- Na3Mg2Zr8Cd3N4 (P-6m2, no. 187): r2SCAN net spin moment 0.00 μB/atom